Calculated properties

Task: estimate the r2SCAN+rVV10 result for BaPtBi in Imma.
Answer: electronic DOS at the Fermi energy 0.41 per eV per atom

Q: What does r2SCAN+rVV10 give for C12H12N2Te2 in P-1?
A: The C 2p electron count per atom (filled states) is 2.8, the DOS-weighted average of E − E_VBM over occupied C 2p states is -5.74 eV, the H 1s electron count per atom (filled states) is 0.7, the DOS-weighted average of E − E_VBM over occupied H 1s states is -6.40 eV, the N 2p electron count per atom (filled states) is 3.4 and the DOS-weighted average of E − E_VBM over occupied N 2p states is -4.62 eV.

Q: What does r2SCAN give for BiCd4O10B3 in Cm?
A: The mean Bi Bader volume is 17.6 Å³, the mean Cd Bader volume is 14.4 Å³, the mean B Bader volume is 1.6 Å³ and the mean O Bader volume is 14.0 Å³.

Q: What does r2SCAN give for Zn4Au5 in Immm?
A: The mean Au Bader volume is 19.4 Å³ and the mean Zn Bader volume is 11.7 Å³.

Q: What does r2SCAN give for GaPdSc2 in Pmma?
A: The single-crystal elastic constant C11 is 169 GPa, the single-crystal elastic constant C12 is 70.7 GPa, the single-crystal elastic constant C13 is 76.2 GPa, the single-crystal elastic constant C22 is 133 GPa, the single-crystal elastic constant C23 is 80.3 GPa and the single-crystal elastic constant C33 is 136 GPa.

Q: What does r2SCAN give for BaAgTlF6 in P312?
A: The formation energy per atom is -2.52 eV atom⁻¹.

Task: estimate the r2SCAN result for Al7Pd2La3 in R-3m.
Answer: 5d-projected local density of states at the Fermi level per eV per lanthanum atom 0.68, 4f-projected local density of states at the Fermi level per eV per lanthanum atom 0.073, 4d-projected local density of states at the Fermi level per eV per palladium atom 0.16 and 3p-projected local density of states at the Fermi level per eV per aluminum atom 0.30

Q: What does r2SCAN give for SnCo3Zr2 in P6_3/mmc?
A: The formation energy per atom is -0.25 eV atom⁻¹.

Task: estimate the r2SCAN result for Mg17IrZn11 in Cm.
Answer: 5d-projected local density of states at the Fermi level per eV per iridium atom 0.39 and 3d-projected local density of states at the Fermi level per eV per zinc atom 0.005

Q: What does r2SCAN+rVV10 give for MoRb2Se4 in Pnma?
A: The Rb 4p electron count per atom (filled states) is 6.0, the DOS-weighted average of E − E_VBM over occupied Rb 4p states is -10.44 eV, the Mo 4d electron count per atom (filled states) is 5.0, the Se 4p electron count per atom (filled states) is 4.6 and the DOS-weighted average of E − E_VBM over occupied Se 4p states is -1.88 eV.

Q: What does r2SCAN give for PdLa4N2 in Cmcm?
A: The mean La Bader volume is 23.8 Å³, the mean Pd Bader volume is 31.6 Å³ and the mean N Bader volume is 16.8 Å³.

Q: What does r2SCAN+U+rVV10 give for TiMgKCl6 in C2/c?
A: The spontaneous magnetization is 0.049 T.

Task: estimate the r2SCAN result for Nb4BSe5 in C2/m.
Answer: bulk resistivity times mean free path along the axis where the product is largest 261 ×10⁻¹⁶ Ω m²

Q: What does r2SCAN give for CuLaF6 in R-3?
A: The Cu NQCC (absolute value) is 0.322 MHz, the position of the highest-frequency peak in the copper NQR spectrum is 0.161 MHz, the fluorine electric field gradient (Vzz) is 12.5 ×10²¹ V/m² and the asymmetry parameter η of the F EFG tensor is 0.13.

Q: What does r2SCAN give for ZnSeO3 in Pnma?
A: The conduction-band effective mass is 0.84 m0.

Task: estimate the r2SCAN result for In2Pd8La in C2/m.
Answer: formation energy per atom -0.56 eV atom⁻¹

Q: What does r2SCAN give for RhPt2Au in R-3m?
A: The magnetization M is 0.51 μ_B/atom.

Q: What does r2SCAN give for MoTaRbO6 in Imma?
A: The B0 is 122 GPa.

Task: estimate the r2SCAN result for Cu2Pt5Ta in I4/mmm.
Answer: reflectance at a wavelength of 450 nm 61 %, reflectance at a wavelength of 550 nm 58 %, reflectance at a wavelength of 633 nm 59 % and reflectance at a wavelength of 650 nm 59 %

Q: What does r2SCAN give for ordered Hf0.8Zr0.2C in I4/m?
A: The interband contribution to ε2 at 0.5 eV is 26, the interband contribution to ε2 at 0.75 eV is 30, the interband contribution to ε2 at 1 eV is 25, the interband contribution to ε2 at 1.25 eV is 20, the interband contribution to ε2 at 1.5 eV is 17 and the interband contribution to ε2 at 2 eV is 14.

Task: estimate the r2SCAN+rVV10 result for Bi5MnLa3 in P6_3/mcm.
Answer: La 5d electron count per atom (filled states) 2.1, La 4f electron count per atom (filled states) 0.2, occupied La 4f band centre relative to EF -1.18 eV, Mn 3d electron count per atom (filled states) 5.5, occupied Mn 3d band centre relative to EF -3.45 eV and Bi 6s electron count per atom (filled states) 1.7

Q: What does r2SCAN shifted to the HSE06 gap with spin–orbit coupling give for Rb2SrPa2O7 in I4/mmm?
A: The long-wavelength refractive index is 1.84, the clamped-ion dielectric permittivity ε(∞) is 3.38, the refractive index at 589 nm is 1.87, the zero-frequency electronic birefringence Δn(0) is 0.056, the birefringence value (Δn) at λ = 589 nm is 0.057 and the Abbe number Vd is 41.

Q: What does r2SCAN+U give for InCu2KF8 in I422?
A: The Cu NQCC (absolute value) is 90.5 MHz, the position of the highest-frequency peak in the copper NQR spectrum is 45.3 MHz, the indium electric field gradient (Vzz) is 2.41 ×10²¹ V/m², the asymmetry parameter η of the In EFG tensor is 0.00, the In NQCC (absolute value) is 45.1 MHz and the position of the highest-frequency peak in the indium NQR spectrum is 7.51 MHz.

Task: estimate the r2SCAN result for VPrO4 in P2_1/c (remark: 4f levels left out).
Answer: hull distance 22 meV per atom and calculated density 5.20 g/cm^3
Experimentally, VPrO4 (I41/amd) has a density of 4820 kg/m³.